{"compound": "cubic TiCl2", "space_group": "Fm-3m", "method": "DFT (LDA)", "max. atomic spin moment m_s [μB]": 1.418}